## heavily antimony-doped silicon (Fd-3m, 3.12% of sites substituted, 1.5×10²¹ cm⁻³), regularly spaced neutral dopants, constrained to the pristine r2SCAN cell, no SO coupling
DFT-r2SCAN results
remark: the same calculation in HSE06 missed its lab check
calculated Δ(EC − EV) on doping for the host-like band edges: -0.033 eV

## isolated slab with 6 metal-atom layers built from bulk P21/c Hf₀.₅Zr₀.₅O₂ in the (001) orientation, alternating Hf and Zr planes, 1 O replaced by NH per 27 Å² cell on each surface
r²SCAN+rVV10 results
remark: not checked against measurements; sensitive to the arrangement of H
interlayer relaxation between cation layers 1 and 2 relative to the bulk (numbered from the surface with the higher vacuum level): 0.9 %
interlayer relaxation between cation layers 2 and 3 relative to the bulk (numbered from the surface with the higher vacuum level): 1.3 %
interlayer relaxation between cation layers 3 and 4 relative to the bulk (numbered from the surface with the higher vacuum level): 1.1 %
interlayer relaxation between cation layers 4 and 5 relative to the bulk (numbered from the surface with the higher vacuum level): 1.3 %
interlayer relaxation between cation layers 5 and 6 relative to the bulk (numbered from the surface with the higher vacuum level): 0.8 %

## gas-phase reaction HfCpCl3 + Si(OH)(CH3)(OSiH3)2 → Hf(OSi(CH3)(OSiH3)2)CpCl2 + HCl, second reactant: a molecular model of a silanol beside a methyl; surface modeled: a low-k organosilicate
transition-state theory with Eckart tunneling on PW6B95-D3(BJ)//ωB97X-D3(BJ) results
remark: not checked against measurements; overstated, as the saddle lies below the reactants
base-10 logarithm of the limiting high-pressure rate constant k∞ in cm³ molecule⁻¹ s⁻¹ at 100 °C: -16.4
base-10 logarithm of the limiting high-pressure rate constant k∞ in cm³ molecule⁻¹ s⁻¹ at 200 °C: -16.7
base-10 logarithm of the limiting high-pressure rate constant k∞ in cm³ molecule⁻¹ s⁻¹ at 300 °C: -16.9
base-10 logarithm of the limiting high-pressure rate constant k∞ in cm³ molecule⁻¹ s⁻¹ at 400 °C: -17.0

## t-ZrO₂ (space group P42/nmc) with 12.5% Mo on the cation sublattice and 6.25% compensating cation vacancies per cation site, zero pressure, one Zr₂₆Mo₄O₆₄ SQS
DFT-HSE06 results
remark: not checked against measurements; the tetragonal cell is distorted, and is tetragonal only on average
mean electronic dielectric constant: 4.74

## the gas-phase reaction TeMeI → TeMe + I
ωB97M-V//PBE0-D3(BJ) results
remark: spin-orbit coupling is treated only roughly
BDE_298: 150.5 kJ mol⁻¹
reaction Gibbs free energy at 298 K and 1 bar: 118 kJ mol⁻¹
reaction Gibbs free energy at 500 K and 1 bar: 95 kJ mol⁻¹
reaction Gibbs free energy at 700 K and 1 bar: 72 kJ mol⁻¹

## gaseous ZrBr2⁺, doublet, cation of: zirconium dibromide
ωB97X-D3(BJ) results
distance from central Zr to ligand Br: 2.389 Å
Br-Zr-Br bond angle: 112 deg

## an isolated pair of neutral F and Br atoms, lowest electronic state found, classical scattering by the repulsive part of the potential, by centre-of-mass energy
scalar-relativistic ωB97M-V results
remark: not checked against measurements
momentum-transfer cross section at 100 eV: 2.61 Å²
momentum-transfer cross section at 300 eV: 1.61 Å²
momentum-transfer cross section at 1000 eV: 0.775 Å²
momentum-transfer cross section at 3000 eV: 0.348 Å²

## c-BN, Cr_{B} center, lowest-energy configuration for each charge state
DFT-r2SCAN results
remark: not checked against measurements
Ω_rel for q = +1 with EF at the valence-band maximum: 9.4 Å3
Ω_rel for q = +1 with EF at the conduction-band minimum: 10.0 Å3
gradient of formation energy against tensile biaxial strain, (001) plane, charge +1, p-type limit (EF at VBM): -363 meV/%
rate of change of formation energy with axial tensile strain, stress applied along [110] only, charge +1, electron chemical potential at the valence band maximum: -183 meV/%